| crystal | symmetry | case | functional | remark | result |
|---|---|---|---|---|---|
| monoclinic CuCd$_{2}$GaS$_{4}$ | Cm, No. 8 | - | DFT (r2SCAN) | - | Cu RMS displacement per axis at 298 K 0.145 Å; Cd RMS displacement per axis at 298 K 0.131 Å; Ga RMS displacement per axis at 298 K 0.103 Å; S RMS displacement per axis at 298 K 0.109 Å |
| vertical PbFI/MoTe$_{2}$ heterostructure of monolayers | - | - | r2SCAN+rVV10 | - | interfacial dipole -0.064 eV |
| a-Te$_{0.53}$As$_{0.47}$ | - | - | r2SCAN with HSE06's shift | - | calculated Tauc-plot optical bandgap 0.910 eV; index of refraction (n) for 1550 nm light 3.902 |
| Nb2Mn3Ru | C2 | - | DFT (r2SCAN) | - | Nb 4d projected DOS at the Fermi level (states/eV per Nb atom) 1.36; Mn 3d projected DOS at the Fermi level (states/eV per Mn atom) 0.71; Ru 4d projected DOS at the Fermi level (states/eV per Ru atom) 0.59 |
| Sr4Sb2N | I4/mmm | - | r2SCAN + SOC | - | magnetocrystalline anisotropy energy per unit volume 0.13 MJ/m³; anisotropy energy E$_{ani}$ 0.17 meV per magnetic atom |
| vertical MoSe$_{2}$/GeBi$_{2}$Te$_{4}$ heterostructure of monolayers | - | - | r2SCAN+rVV10 | - | interfacial dipole 0.026 eV |
| monoclinic La$_{3}$ONS$_{2}$ | C2/m, No. 12 | F$_{S}$, site 4i at 0.37 0 0.52, in the growth that favours it most | r2SCAN with HSE06 band edges | further charges may be stable | formation energy ΔE$_{f}$ with the Fermi level at the center of the bandgap -0.28 eV |
| Sr4Ir6O19 | I23 | - | DFT (r2SCAN) | - | density of states at the Fermi energy including spin-orbit interaction 0.44 per eV per atom |
| orthorhombic ordered Mg$_{0.25}$Cd$_{0.75}$O | Pmmm, No. 47 | Mg$_{i}$ | r2SCAN with HSE06 band edges | further charges may be stable | transition level ε(+1/0) measured from the VBM 1.28 eV |
| tetragonal BaSrLa$_{2}$Ir | P4/mmm, No. 123 | Ir-193 Mossbauer data | DFT (r2SCAN) | - | Ir quadrupole splitting -5.32 mm/s; EFG tensor eigenvalue V$_{zz}$ for Ir -34.5 ×10²¹ V/m²; quadrupole asymmetry parameter for iridium 0.00 |
| tetragonal BaSr$_{2}$Zn | P4mm, No. 99 | - | DFT (r2SCAN) | - | N(E$_{F}$) 0.70 per eV per atom; bare electronic specific heat coefficient γ 6.64 mJ/(mol K²) |
| hexagonal MgAu$_{2}$Al | P6$_{3}$/mmc, No. 194 | - | DFT (r2SCAN) | - | EFG tensor eigenvalue V$_{zz}$ for Au -7.39 ×10²¹ V/m²; quadrupole asymmetry parameter for gold 0.00 |